{"formula": "PtOS", "sg": "Cmmm, orthorhombic", "xc": "GGA-PBEsol", "cell volume per atom [Å^3/atom]": 14.3}
{"formula": "La2YLuO6", "sg": "P3m1", "xc": "MACE-MPA-0 (machine-learned potential)", "single-crystal elastic constant C11 [GPa]": 180.7, "single-crystal elastic constant C12 [GPa]": 139.1, "single-crystal elastic constant C13 [GPa]": 87.77, "single-crystal elastic constant C33 [GPa]": 147.9, "single-crystal elastic constant C44 [GPa]": 64.33}
{"formula": "SnHfSi2O8", "sg": "Pmmm, orthorhombic", "xc": "RPBE", "m_h* (harmonic average over directions) [mₑ]": 2.167}
{"formula": "GaAl3O6", "sg": "R-3, rhombohedral", "xc": "GGA-PBEsol", "lowest optical phonon frequency at Γ (imaginary shown as negative) [cm-1]": 211.4, "mean electronic dielectric constant ε_∞": 3.376, "mean long-wavelength refractive index": 1.837, "optical birefringence (extraordinary minus ordinary)": 0.020}
{"formula": "SiGe", "sg": "Cm", "case": "-1% biaxial strain in the (010) plane", "xc": "PET-MAD-S 1.6 (machine-learned potential)", "E(ε) − E(0) [meV atom⁻¹]": 2.010, "⟨σ_∥⟩ (tension positive) [GPa]": -1.598}
{"formula": "Bi3Te2Se", "sg": "P-3m1", "xc": "PET-OMat-S+D3(BJ) (machine-learned potential)", "formation energy from the elements [eV per atom]": -0.22}
{"formula": "Sn4SSe5Te2", "sg": "P3m1, trigonal", "case": "+1% biaxial strain in the (0001) plane", "xc": "PBE+D3", "remark": "doubtful", "E(ε) − E(0) [meV atom⁻¹]": 1.420}
{"formula": "Na6SiS", "sg": "P-6m2, hexagonal", "xc": "GGA-PBE", "D(E) averaged from about 0.2 eV below to about 0.2 eV above E_F [states/eV per atom]": 0.264}